Computed values

compound, space group, method, DOS within ~0.2 eV of EF [states/eV per atom]
Nb6NiPt, Pm-3, DFT-HSE06, 0.768